crystal  symmetry  functional  remark  result
trigonal AgSb$_{2}$GaSe$_{5}$  P3m1  PW91  -  average DOS within approximately ±0.2 eV of the Fermi level 0.219 states/eV per atom
TiSiO4  C2  DFT-PBEsol  without LO-TO splitting  top zone-centre optical mode 1143 1/cm